First-principles data

r2SCAN+rVV10 gives trigonal Sc2TaCo3 (P-3m1) a shear modulus μ of 83 GPa and a modulus of elasticity of 210 GPa.
HSE06, on the structure from r2SCAN, of the electrons alone, at long wavelengths gives orthorhombic Li2CdGeO4 (Pmn2_1) a n_HSE06 of 1.769 and an optical birefringence from the HSE06 hybrid functional of 0.068.
r2SCANh gives Cu2ZnSiS4 (Pmn21) an E_form of -0.7 eV/atom.
HSE predicts that ZnGaAsS (R3m) has a theoretical smallest direct band-gap energy E_g,dir of 0.89 eV, a mass density of 4.66 g/cc and a formation energy ΔE_cp relative to the most competing phases of 31 meV per atom.
r2SCAN0 predicts that CaFe2O4-type BaDy2O4 has a static relative permittivity of 17.
r²SCAN predicts that the (010) surface plane of monoclinic Au(NO2)(NO3)4 (P2_1/c) has a surface energy of 0.1 J/m2.
the Bethe-Salpeter equation for an X-ray absorption spectrum (on r2SCAN's bands) predicts that monoclinic B4C (Cm) (remark: at one of C's 3 sites) has a BSE absorption cross-section at the first C K-edge peak of 4.50 Mb.
r²SCAN predicts that BaAuSi (P-6m2) has a net spin moment of 0.0 μB per atom.